Relaxed structures from a DFT study of Hf on Al's site next to Zn on Al's site in AlN (P63mc)

They can include metastable forms, forms that only their symmetry keeps from distorting, and reference structures, such as a clean host or a free molecule. Many lattices were held, and may come from another functional. Learned potentials proposed many of the starting structures, and made any amorphous part.

A supercell with the defect (78 Al, 1 Hf, 80 N and 1 Zn atoms, charge -1, net moment 1 μB), relaxed in HSE06:
160
Lattice="-12.4285 0 0 6.2142 -5.3817 9.9579 -1.5536 13.4542 0" pbc="T T T"
Al -9.323 1.805 -0.001
Al -6.216 1.791 -0.001
Al -1.561 4.496 0.001
Al -9.316 7.167 0.002
Al -3.122 7.175 0.014
Al -9.315 12.545 -0.001
Zn -12.392 12.58 0.014
Al -6.214 12.551 0.018
N -1.71 -0.747 1.783
N -1.509 9.652 1.783
N -7.733 -0.899 1.903
N -4.651 -0.91 1.916
N -9.299 1.821 1.905
N -6.211 1.794 1.902
N -3.134 1.84 1.895
N 0.001 1.809 1.906
N -10.865 4.476 1.904
N -7.759 4.491 1.901
N -4.672 4.498 1.9
N -1.56 4.494 1.901
N 0.024 7.129 1.896
N -9.317 7.168 1.905
N -6.223 7.172 1.898
N -3.126 7.18 1.913
N -4.702 9.844 1.858
N -10.866 9.859 1.906
N -7.774 9.862 1.902
N -10.765 -0.833 2.065
Hf -1.656 11.6 2.359
Al -10.847 0.941 2.515
Al -7.765 0.893 2.484
Al -4.657 0.889 2.485
Al -1.585 0.97 2.478
Al -9.306 3.596 2.491
Al -6.214 3.587 2.488
Al -3.121 3.615 2.488
Al -0.002 3.601 2.485
Al -10.86 6.26 2.493
Al -7.763 6.278 2.494
Al -4.67 6.288 2.494
Al -1.564 6.29 2.484
Al 0.043 8.907 2.477
Al -9.317 8.964 2.492
Al -6.226 8.962 2.483
Al -3.13 9.008 2.516
Al -4.631 11.624 2.52
Al -10.823 11.664 2.517
Al -7.751 11.658 2.493
N -9.292 -1.802 4.42
N -6.211 -1.793 4.394
N -3.128 -1.788 4.426
N -7.766 0.896 4.39
N -4.66 0.899 4.39
N -1.557 0.896 4.382
N 1.56 0.931 4.417
N -9.314 3.599 4.394
N -6.217 3.587 4.39
N -3.108 3.591 4.386
N -0.005 3.593 4.387
N -7.765 6.281 4.394
N -4.67 6.276 4.394
N -1.556 6.278 4.384
N 1.556 6.28 4.394
N -3.114 8.947 4.42
N -9.321 8.964 4.394
N -6.213 8.967 4.387
N -0.006 8.969 4.379
N 0.019 -1.783 4.484
Al -7.755 -0.896 4.991
Al -4.67 -0.893 4.991
Al -1.567 -0.903 5
Al 1.584 -0.877 4.975
Al -9.311 1.804 4.983
Al -6.214 1.791 4.972
Al -3.11 1.796 4.978
Al -0.004 1.798 4.981
Al -7.763 4.493 4.987
Al -4.662 4.484 4.975
Al -1.557 4.489 4.976
Al 1.552 4.483 4.972
Al -9.316 7.174 4.987
Al -6.216 7.178 4.998
Al -3.112 7.163 4.987
Al -0.006 7.175 4.973
Al -7.764 9.869 4.974
Al -4.659 9.866 4.989
Al -1.568 9.856 5.002
Al 1.551 9.864 4.981
N -6.215 -3.579 6.863
N -3.101 -3.587 6.879
N 0.001 -3.596 6.897
N 3.097 -3.587 6.877
N -7.763 -0.892 6.889
N -4.664 -0.895 6.891
N -1.557 -0.891 6.894
N 1.565 -0.887 6.886
N -6.212 1.785 6.87
N -3.107 1.793 6.877
N -0.005 1.794 6.879
N 3.112 1.792 6.875
N -7.765 4.484 6.888
N -4.656 4.477 6.861
N -1.558 4.486 6.874
N 1.546 4.481 6.864
N -9.322 7.177 6.888
N -6.22 7.174 6.898
N -3.103 7.17 6.878
N -0.007 7.178 6.866
Al -6.199 3.58 7.447
Al 1.541 6.276 7.448
Al 3.108 8.987 7.447
Al -6.214 -1.793 7.479
Al -3.108 -1.796 7.475
Al 0.007 -1.791 7.457
Al 3.108 -1.789 7.466
Al -7.767 0.901 7.474
Al -4.659 0.896 7.471
Al -1.555 0.899 7.475
Al 1.555 0.902 7.467
Al -3.108 3.588 7.471
Al -0.008 3.587 7.461
Al 3.098 3.583 7.451
Al -7.77 6.279 7.517
Al -4.653 6.271 7.484
Al -1.556 6.279 7.475
Al -6.215 8.982 7.485
Al -3.112 8.962 7.475
Al 0 8.964 7.477
N -4.663 -4.357 9.338
N 4.652 -4.443 9.332
N -6.186 3.561 9.332
N 3.075 3.558 9.335
N -4.557 6.213 9.336
N 1.516 6.272 9.332
N -1.553 -4.487 9.376
N 1.556 -4.487 9.377
N -6.226 -1.769 9.377
N -3.093 -1.775 9.372
N 0.003 -1.795 9.365
N 3.102 -1.78 9.367
N -4.653 0.891 9.368
N -1.549 0.897 9.371
N 1.546 0.898 9.368
N 4.654 0.908 9.375
N -3.096 3.566 9.369
N -0.013 3.582 9.352
N 4.547 6.213 9.415
N -1.536 6.277 9.371
Al 4.658 4.409 9.869
Al 1.539 4.481 9.931
Al 3.043 7.214 9.869
Al -6.211 -3.573 9.953
Al 3.101 -3.571 9.952
Al -4.655 -0.902 9.957
Al -1.545 -0.894 9.956
Al 1.547 -0.892 9.955
Al -6.205 1.782 9.953
Al -0.002 1.798 9.956
Al -4.649 4.481 9.952
Al -1.556 4.484 9.955
